DFT results

c-Si, Ar interstitial defect (Ar_i), neutral | DFT (r2SCAN) | isotropic on-site force constant of Ar 10.2 eV/Å²